| Formula | Space group | Case | Method | Remark | Result |
|---|---|---|---|---|---|
| low-density non-crystalline InGaZnO4 (mass density 5.53 g/cm³) | - | O atom (bonded to 1 In, 1 Ga and 1 Zn; 3.50 Å from the defect) at interstitial H (charge +1; as a hydroxyl; nearest metals Ga at 2.3 Å, In at 2.8 Å, In at 2.9 Å, In at 3.2 Å and In at 3.3 Å) | HSE06 on r2SCAN geometries | such values missed their lab check; a learned potential made the glass | ¹⁷O quadrupolar coupling constant C_Q 5.96 MHz |
| polar orthorhombic (Pca21) ZrO2 with Si on 6.25% of the cation sites | - | on a (001) polar-phase template at +3% epitaxial strain, in its own energetically favored orientation, one Zr30Si2O64 quasirandom configuration | r2SCAN+rVV10 | the best-oriented polar phase is strongly distorted | average QTAIM atomic charge of Si 3.30 e; average QTAIM atomic charge of Zr 2.69 e; average QTAIM atomic charge of O -1.36 e |
| a free-standing (11-20) film of 5 cation layers cut from wurtzite (P63mc) AlN | - | bare | r2SCAN+rVV10 | not checked against measurements | polar displacement at the film center normalized to the bulk value (along the bulk polar direction) 103 %; magnitude of the in-plane relative cation–anion displacement in the middle of the slab 0.604 Å; mid-film cation–anion polar displacement (out-of-plane magnitude) 0.000 Å |
| β-Si3N4(0001) (NH2: 6.0 nm⁻², NH: 6.0 nm⁻²) | - | band of the antisymmetric N-H stretch of weakly hydrogen-bonded NH2 bonded to Si (5 modes per cell) at the reacting site before the step Mo(CO)6 → Mo(CO)5* + CO, lateral cell size 1.5 nm² | rev-vdW-DF2 | such values missed their lab check in r2SCAN+rVV10 | harmonic band position averaged over modes with intensities as weights 3491 cm^-1 |
| H-covered 4H-SiC(000-1) | - | reaction SiH3(g) + H* → SiH4(g) (abstraction by a radical) at a surface C atom, 0.98 nm² cell | HSE06-D3(BJ)//r2SCAN+rVV10 | not checked against measurements | adsorption energy E_ads of the reactant (negative = exothermic) -0.26 eV; reaction energy from separated reactants to separated products 0.47 eV; reaction energy ΔE from non-interacting reactants to adsorbed products, desorption not included 0.24 eV; gaseous product desorption energy 0.23 eV |
| zinc blende Al0.83Sc0.17N doped with 12.5% Gd on the cation sites | - | 0 GPa, Al34Sc8Gd6N48 quasirandom supercell, single configuration | r2SCAN+rVV10 | - | V per cation 23.76 Å³ |
| Al3Sc (scandium trialuminide) | Pm-3m, cubic | ruthenium at the aluminum position | PBEsol + defect scattering theory | not checked against measurements | Δρ0/c in the dilute limit 28.5 μΩ cm per at.% |
| Sc6Pb5 | Ibam | r2SCAN structure, axes c < a < b | DFT-r2SCAN | - | ballistic-limit conductance per cross-sectional area, current crossing the (111) plane 0.176 ×10¹⁵ S/m² |